formula; symmetry; system; functional; remark; result; observed
Pb4SnZnTe6; P1; neutral Te vacancy defect (next to 3 Pb, 2 Sn and 1 Zn), 36-atom simulation cell; HSE06; -; "calculated widest gap in the density of states around EF 0.310 eV; calculated E_LUMO − E_HOMO 0.000 eV"; -
Ba4OBr6; P6_3mc; Sr substituting for Ba (10-fold site), 1 of 16 replaced; GGA-PBEsol; -; "calculated widest gap in the density of states around EF 4.358 eV; calculated E_LUMO − E_HOMO 4.358 eV"; -
Ca2MgO3; P-3m1; As substituting for O (next to 3 Ca and 3 Mg), 1 of 12 replaced; optB86b-vdW; -; "calculated widest gap in the density of states around EF 2.258 eV; calculated E_LUMO − E_HOMO 0.000 eV"; -
K2HfPoO6; Fm-3m; -; DD-r²SCANH; doubtful; calculated widest gap in the density of states around EF 2.901 eV; -
MgBeSi2P4; I-4; Sn substituting for Si (site 2 of 2), 1 of 10 replaced; LAK; -; "calculated widest gap in the density of states around EF 1.935 eV; calculated E_LUMO − E_HOMO 1.935 eV"; -
In4Al3P2As5; Cm; Sn substituting for As (site 1 of 5), 1 of 15 replaced; HSE06; -; "calculated widest gap in the density of states around EF 1.009 eV; calculated E_LUMO − E_HOMO 0.000 eV"; -
CaBe2N2; I4/mcm; -; rSCAN; -; "calculated widest gap in the density of states around EF 2.921 eV; calculated E_LUMO − E_HOMO 2.921 eV"; -
Cs2Ba3Cu2Sb2S10; P-1; Ge substituting for Sb, 1 in 4; HSE06; -; "calculated widest gap in the density of states around EF 1.724 eV; calculated E_LUMO − E_HOMO 0.473 eV; total magnetization of the cell 1 μB; largest single-site spin moment (m_max) 0.171 μB"; -
Pb5SSe2Te2; Fmm2; Br substituting for Te (site 1 of 2), 1 of 6 replaced; r²SCAN; -; "calculated widest gap in the density of states around EF 0.723 eV; calculated E_LUMO − E_HOMO 0.000 eV"; -
Bi5SbS3Te6; -; neutral S vacancy defect (site 2 of 3) in a sheet, 30-atom simulation cell; LDA; doubtful: the cells may differ in a second way, such as a distortion that only some of them made, so their differences needn't come from the stated change; "calculated widest gap in the density of states around EF 0.641 eV; calculated E_LUMO − E_HOMO 0.641 eV"; -
Ag4TiSe4; I-4; Te substituting for Se, 1 of 20 replaced; r²SCAN; -; "calculated widest gap in the density of states around EF 1.395 eV; calculated E_LUMO − E_HOMO 1.395 eV"; -
Hg2Zn2S3Se; Pm; -; GW (G0W0@r²SCAN); -; "calculated widest gap in the density of states around EF 1.039 eV; calculated E_LUMO − E_HOMO 1.039 eV"; -
Pb3Cd3S5Se; P1; neutral S vacancy (site 1 of 5), 24-atom cell; LDA; -; "calculated widest gap in the density of states around EF 0.357 eV; calculated E_LUMO − E_HOMO 0.059 eV"; -
BGe5N8; P1; pair in the close arrangement; HSE06; doubtful: the moment doesn't fit the electron count, so bands are partly filled on this k-mesh; "calculated widest gap in the density of states around EF 2.542 eV; calculated E_LUMO − E_HOMO 0.000 eV; total magnetization of the cell 1 μB; largest single-site spin moment (m_max) 0.592 μB"; -
Cu2CdSiSe2Te2; C2; Bi substituting for Si, 1 of 5 replaced; r²SCAN; doubtful: the moment doesn't fit the electron count, so bands are partly filled on this k-mesh; "calculated widest gap in the density of states around EF 0.611 eV; calculated E_LUMO − E_HOMO 0.000 eV"; -
potassium hexafluoroosmate(V); R-3; -; GGA-PBEsol; -; "calculated widest gap in the density of states around EF 1.167 eV; calculated E_LUMO − E_HOMO 1.167 eV"; -
TiSn3S6Se2; P-3m1; neutral Sn vacancy (next to 3 S and 3 Se), 36-atom cell; HSE06+D3(BJ); -; "calculated widest gap in the density of states around EF 1.269 eV; calculated E_LUMO − E_HOMO 1.269 eV"; -
GaAl6As7; I-4m2; neutral Al-on-As antisite (site 1 of 4), 28-atom cell; r²SCAN+rVV10; doubtful: the moment doesn't fit the electron count, so bands are partly filled on this k-mesh; "calculated widest gap in the density of states around EF 0.340 eV; calculated E_LUMO − E_HOMO 0.000 eV"; -
cubic lanthanum oxide; -; -; GGA-PBEsol; -; "calculated widest gap in the density of states around EF 3.442 eV; calculated E_LUMO − E_HOMO 3.442 eV"; La2O3 (C-form, Ia-3): optical gap = 5.6 eV (film, onset of strong absorption, UV absorption edge)
HfSnS2Se2; P-3m1; -; r²SCAN50; -; "calculated widest gap in the density of states around EF 3.134 eV; calculated E_LUMO − E_HOMO 3.134 eV"; -
ordered MgS0.8Se0.2; I4/mmm; Au substituting for Mg (next to 2 S and 4 Se), 1 of 25 replaced; r²SCAN+D4; doubtful: the moment doesn't fit the electron count, so bands are partly filled on this k-mesh; "calculated widest gap in the density of states around EF 1.414 eV; calculated E_LUMO − E_HOMO 0.000 eV"; -
WMo3Se4Te4; Pmm2; -; r²SCAN; -; "calculated widest gap in the density of states around EF 0.892 eV; calculated E_LUMO − E_HOMO 0.892 eV"; -
HfSn3O8; Immm; neutral Sn vacancy (site 2 of 2), 24-atom cell; DD-r²SCANH; doubtful; calculated widest gap in the density of states around EF 2.872 eV; -
scandium(III) selenide; -; Pb substituting for Sc in a sheet, 1 of 14 replaced; HSE06; -; "calculated widest gap in the density of states around EF 1.234 eV; calculated E_LUMO − E_HOMO 0.725 eV; total magnetization of the cell 1 μB; largest single-site spin moment (m_max) 0.159 μB"; -